Simulation summary

Within r²SCAN+rVV10, the reaction Si-OH + CH3OH → Si-OCH3 + H2O of one molecule with one Si-OH bond in amorphous SiO₂ with one OH group per six Si atoms (Si₃₆O₇₅H₆ model) (reaction at Si in 4-fold O coordination, cleaving a representative 1.61 Å bond to O that links 1 H and 1 Si at an angle of 123°) (remark: the glass is a bond-switching model) is found to have a zero-point energy correction to the transition-state energy relative to the free gas and the empty glass of 0.01 eV and a ΔZPE of reaction (free gas + empty glass → reacted glass + gas-phase by-product) of -0.04 eV. Within DFT-r2SCAN, an O atom (bonded to 1 In and 2 Ga; to 2 In and 2 Ga without the defect; 2.34 Å from the defect) at interstitial H (charge +1; as a hydroxyl; nearest metals Ga at 2.4 Å, Ga at 2.5 Å, Ga at 2.9 Å, In at 3.0 Å and Ga at 3.1 Å) in a-InGaO (In:Ga = 1:5) (remark: not checked against measurements; a learned potential made the glass; includes a lasting rearrangement of the glass; without the cell's charged background, about 0.2 eV higher per unit of positive charge; with the core hole its sign may differ) is found to have an initial-state O 1s core-level binding energy shift relative to the O average in the defect-free film of -0.08 eV and an initial-state oxygen 1s core-electron binding energy minus that of the same atom without the defect of -0.52 eV. Within HSE06 ΔSCF on r²SCAN+rVV10 geometries, an O atom (bonded to C and Ti, and to Hf of the surface; one of 3 alike) of intact adsorbed Ti(OMe)4 on hydroxylated monoclinic HfO2(-111), with 2.3 terminal OH and 2.3 bridging OH per nm² (coverage 0.76 per nm²) (remark: its lab check passed, but had no case like this; a bond of the surface opens) is found to have an O 1s core-level binding energy (CLBE, from the surface's pre-adsorption vacuum level, aligned to one measured peak) of 537.44 eV and a binding energy offset of the oxygen 1s photoemission peak from the substrate's own peak of 2.25 eV. Within optB88-vdW//rev-vdW-DF2, TaF on TaSi₂(101̄2) with Si termination and an Cl precoverage of 3.9 per nm² (1.53 nm² of surface per periodic cell) (remark: the same calculation in rev-vdW-DF2 missed its lab check on clean surfaces) is found to have a formation energy relative to Ta(s), HF(g) and H₂(g) of -1.61 eV and an adsorption energy penalty vs. the clean surface (positive = weaker binding) of 0.04 eV. P-4m2 Si₃Ge with 3.8×10²⁰ N atoms/cm³ occupying 1.04% of the Si positions (ordered alloy, periodic array of neutral dopants, site next to 4 Si, undoped r2SCAN lattice, site symmetry m, no SOC) was studied in TASK on r²SCAN geometries (remark: not checked against measurements; another form is close in energy, and other methods may prefer it), where its ratio of doped to pristine conduction band velocity where E_F would lie with one electron per dopant, corrected for the array's zone folding equals 0.94, its conduction-band spectral weight after unfolding, at the energy one electron per impurity atom would reach equals 91 %, its contribution of nitrogen orbitals to the conduction band at the hypothetical Fermi surface for one electron per dopant equals 0.4 % and its projected weight of the undoped conduction band on the atom to be replaced, at the level one electron per dopant would reach equals 0.3 %. ZrO₂:(Sc,H) in the polar Pca2₁ phase, 6.25% cation-site Sc and 3.12% anion-site H (stress-free, Zr₃₀Sc₂O₆₂H₂ SQS supercell, one configuration) was studied in r²SCAN+rVV10, where its density (ρ) equals 5.864 g/cm^3 and its effective frequency of the polar phonons equals 316 1/cm. Within G0W0@ωB97X-D3(BJ)//ωB97X-D3(BJ), gaseous Ga(NHMe)3 (name: tris(methylamido)gallium) (remark: not checked against measurements) is found to have a vertical ionization energy from occupied level 14 (counted from the HOMO, degenerate levels as one) of 27.0 eV. A C atom (bonded to 3 H and Ga; one of 2 alike) of intact adsorbed GaMe3 on pristine monoclinic ZrO₂(1̄11) (0.75 nm⁻² coverage) was studied in HSE06 ΔSCF on r²SCAN+rVV10 geometries (remark: its lab check passed, but had no case like this), where its C 1s core-level binding energy (CLBE, from the surface's pre-adsorption vacuum level, aligned to one measured peak) equals 288.57 eV. AlN (space group P63mc) doped with 1.3×10²¹ cm⁻³ Ge (2.78% of the Al sublattice) (ordered array of charge-neutral dopants, undoped r2SCAN cell parameters, dopant point group 3m) was studied in DFT-r2SCAN (remark: not checked against measurements), where its average Ge nearest-neighbor distance equals 2.031 Å, its smallest first-neighbour distance around germanium equals 1.986 Å, its longest Ge nearest-neighbor bond length equals 2.165 Å, its off-site displacement of the germanium atom equals 0.02 Å, its magnetic moment per impurity atom equals 1 Bohr magnetons and its ⟨d_NN⟩ of the replaced atom in the pure host equals 1.891 Å. Within DFT-r2SCAN, an O atom (neighbours Ga at 1.82 Å (which has 4 O), Ga at 1.85 Å (4 O)) in amorphous In-Ga-Zn oxide (In:Ga:Zn = 1:4:1) (defect-free, quenched sample 6) (remark: not checked against measurements; a learned potential made the glass) is found to have an initial-state O 1s core-level binding energy shift relative to the O average in the defect-free film of -0.12 eV. Within r²SCAN on r²SCAN+rVV10 geometries, a C atom (bonded to 2 H, N and C; one of 4 alike) of intact adsorbed Zr(NEtMe)4 on pristine copper (111) substrate (0.67 nm⁻² coverage) is found to have an atoms-in-molecules (AIM) charge on C in the ground state of 0.39 e, a Bader charge of C with the core hole (hole charge included) of -0.74 e, an adsorbate Bader electron gain in the core-hole state (overstates charge transfer) of 0.43 and an initial-state C 1s CLS range over like atoms (max − min) of 0.37 eV. The etch step (*Ge)2(*SiCl)GeCl + Cl(g) → Ge-Cl-Si, with the radical bridging the two atoms whose bond has parted (Cl• breaking the Ge-Si dimer bond, from the Ge side) on Si₀.₅Ge₀.₅(100)-2×1 capped with one Cl per dimer atom (site Ge initially bonded to Cl (2.16 Å), Ge (2.44 Å), Ge (2.45 Å) and Si (2.47 Å), 1.22 nm² cell) was studied in r²SCAN+rVV10 (remark: not checked against measurements; its electronic state is in doubt; one random arrangement of the alloy; other bonds change too; without the halogen atom's spin-orbit coupling), where its reaction energy from the separated reactants to the product equals -1.53 eV. a vacant O site near the interface of orthorhombic-phase HfO₂(100) on amorphous Al₂O₃ (0.7 Å into the amorphous Al2O3 from interface 1, total charge +1, reaction: H in the O vacancy → the vacancy + H on a nearby anion) was studied in DFT-r2SCAN (remark: one path at one site in one model; an end point may not be fully relaxed; the path dips below its end; the products have a lower arrangement; only H's modes are counted, with one too many at the saddle; not checked against measurements), where its ZPE correction to the forward barrier (H) equals 0.078 eV, its ΔE_ZPE‡ (forward, D) equals 0.055 eV, its ZPVE correction to the reverse reaction barrier with H equals 0.014 eV, its change in reverse barrier height due to zero-point energy, D case equals 0.010 eV, its zero-point energy correction to the reaction energy, with hydrogen equals 0.063 eV and its zero-point energy contribution to ΔE of reaction, with deuterium equals 0.045 eV. Within rev-vdW-DF2, RhCl₃/RhSi(011) (MnP-type, b < a < c setting, Si-terminated) with 20.2 Rh/nm² preadsorbed (1.58 nm² of surface per periodic cell) (remark: an adsorbed state may be short-lived; it may split as it lands) is found to have a minimum Rh-Rh bond length between adsorbate and surface of 2.53 Å, a closest Cl(ads)–Rh(surf) contact of 2.31 Å and a longest Rh–Cl bond in the adsorbed species of 2.52 Å. MoF₅ adsorbate on tetragonal MoSi₂(112) (Si termination) precovered with CH₃ at 6.5 nm⁻² (1.24 nm² of surface per periodic cell) was studied in optB88-vdW//rev-vdW-DF2 (remark: the same calculation in rev-vdW-DF2 missed its lab check on clean surfaces; the surface itself rearranges; the layer rearranges into a higher form than its reference, and a lower one may exist; the layer has a lower arrangement that the search missed; may include a further rebuilding of the surface), where its ΔE_ads (negative for stable adsorption) equals -1.10 eV and its adsorption energy penalty vs. the clean surface (positive = weaker binding) equals 1.78 eV. Within PBE0-D3(BJ)//ωB97X-D3(BJ), the gas-phase dissociative electron attachment e⁻ + WO2(OtBu)2 → WO2(OtBu)⁻ + OtBu (remark: not checked against measurements) is found to have a thermochemical reaction threshold ΔE(0 K) of 2.83 eV. Co incorporated on the Al sublattice in Ru₂Al₃ (I4/mmm, No. 139) (lowest-energy inequivalent site, rich limits bounded by the elemental phases or spontaneous vacancy formation, competing compounds not considered) was studied in PBEsol on r²SCAN geometries (remark: not checked against measurements), where its Co impurity formation energy in the Ru-rich limit, referenced to bulk Co equals 0.82 eV and its Co impurity formation energy in the Al-rich limit, referenced to bulk Co equals 1.94 eV. TiI₄(ads) → TiI₃(ads) + I(ads) on C54 TiSi₂(111) (Si termination, CH₃ precoverage 8.8 nm⁻²) (1.36 nm² of surface per periodic cell) was studied in optB88-vdW//rev-vdW-DF2 (remark: the same calculation in rev-vdW-DF2 missed its lab check on clean surfaces' barriers; the surface itself rearranges; the layer rearranges into a higher form than its reference, and a lower one may exist; may include a further rebuilding of the surface; it binds differently on the clean surface; the clean surface's value is doubtful), where its ΔΔE_TS (covered − clean, each vs. gas phase) equals 2.20 eV. Within DFT-r2SCAN, O interstitial in amorphous In-Ga-O (In:Ga = 3:1) (at a site where it sits at charge 0 as a peroxide ion, one O bonded to In at 2.11 and 2.13 Å, the other O to In at 2.12 Å and Ga at 2.14 Å, E_F at the CBM, referenced to ½O₂) (remark: a learned potential made the glass; not checked against measurements, and a related check on crystals missed; one site in one model; includes a lasting rearrangement of the glass) is found to have an E_form, charge state -2 of -0.31 eV. the reaction Ir(MeCp)(cod)* → Ir(cyclo[CCH2CH2CHCHCH2CH2CH])(MeCp)* + H* on Ir(111) precovered with 3.7 NH per nm² (1.61 nm² cell, cod: 1,5-cyclooctadiene) was studied in rev-vdW-DF2 (remark: this method missed its lab check on clean surfaces' barriers; the layer has a lower arrangement that the search missed; the search may have missed a lower arrangement of the layer), where its transition-state energy relative to the adsorbed reactant equals 1.04 eV. Within DD-r²SCAN, a complex of Mg incorporated on the Si sublattice and a C interstitial in 4H-carborundum (cubic-like Si lattice site (k), N↑ − N↓ = 0 at charge +2 and 1 at charge +1 (moments in μB), local-minimum but not lowest-energy structure at charge +1) (remark: the same atoms are lower as another defect; such values missed their lab check) is found to have an emission FWHM at 0 K for electron capture in charge state +2 of 0.39 eV and a PL band width W(0 K) for hole capture by the +1 state of 0.40 eV. Within RPBE//rev-vdW-DF2, the reaction Si2Cl6* → SiCl2SiCl3* + Cl* on Ni-terminated δ-Ni2Si(100) (axes b < a < c) precovered with 1.9 PF3 per nm² (1.05 nm² cell) (remark: any barrier to entering the layer is left out) is found to have an apparent activation energy relative to the gas-phase reactant of 1.42 eV. Within DFT-r2SCAN, W incorporated on the Pb sublattice in orthorhombic perovskite lead zirconium oxide (Pbam, No. 55) (Wyckoff letter h, multiplicity 4, 8-fold coordinated by O, mean bond length 2.73 Å) (remark: the spin is unsure) is found to have a number of unpaired electrons (q = +4) of 0.0, a number of unpaired electrons (q = +2) of 2, a number of unpaired electrons (q = 0) of 0.0, a number of unpaired electrons (q = -1) of 3, a number of unpaired electrons (q = -2) of 2 and a number of unpaired electrons (q = -4) of 0.0. An isolated 3.12 nm thick (111) slab of purple gold (Fm3̄m, No. 225) (atomic layers: 27, termination: Al on Au (both surfaces), as-cut outer layer spacing: 0.87 Å) was studied in DFT-r2SCAN, where its relaxed d_1,2 (top layer = 1) equals 0.693 Å, its relaxed d_2,3 (top layer = 1) equals 0.845 Å and its relaxed d_3,4 (top layer = 1) equals 1.751 Å.